compound  space group  case  theory  remark  result
ZrPdNiSn  No. 216  (110)-oriented surface, 6.8 Å film  LDA  -  mean density of states in a window of roughly ±0.2 eV centred on E$_F$ 0.848 states/eV per atom
WIr  -  (110) surface slab, about 8 Å thick ({100} on the underlying cubic axes)  HSE12  -  mean density of states in a window of roughly ±0.2 eV centred on E$_F$ 0.540 states/eV per atom
Rh$_3$Ga  No. 139  (100)-oriented surface, 3.8 Å film  PBEsol  -  mean density of states in a window of roughly ±0.2 eV centred on E$_F$ 1.546 states/eV per atom
ordered W$_{1.5}$Mo$_{0.5}$Cr  No. 123  -  HSE12+SOC  -  mean density of states in a window of roughly ±0.2 eV centred on E$_F$ 0.204 states/eV per atom
Y$_5$PtTe$_4$  No. 139  -  r2SCAN+D3(BJ)  doubtful  mean density of states in a window of roughly ±0.2 eV centred on E$_F$ 0.572 states/eV per atom
Ti$_3$Sb  No. 140  (101)-oriented surface, 11.6 Å film  HSE06  -  mean density of states in a window of roughly ±0.2 eV centred on E$_F$ 0.501 states/eV per atom
SrY$_2$S$_3$  No. 164  -  r2SCAN  -  mean density of states in a window of roughly ±0.2 eV centred on E$_F$ 0.319 states/eV per atom
Sc$_3$Ag$_2$Ga$_4$  No. 12  -  HISS  -  mean density of states in a window of roughly ±0.2 eV centred on E$_F$ 0.389 states/eV per atom
RuZn$_3$  -  (100) surface slab, about 7 Å thick, with Cd for the outermost Zn  PBEsol  -  mean density of states in a window of roughly ±0.2 eV centred on E$_F$ 0.612 states/eV per atom; spin polarization near E$_F$ -8.38 %; maximum site-projected spin moment 0.413 μB
Ag2In3Bi  Fmm2  (110) surface, 7.4 Å film  PBEsol  -  mean density of states in a window of roughly ±0.2 eV centred on E$_F$ 0.398 states/eV per atom
Sc5As4S  I4/m  (110) surface, 12.0 Å film  HISS  -  mean density of states in a window of roughly ±0.2 eV centred on E$_F$ 0.176 states/eV per atom
PtAg$_3$Zn$_4$  No. 123  -  optPBE-vdW  -  mean density of states in a window of roughly ±0.2 eV centred on E$_F$ 0.288 states/eV per atom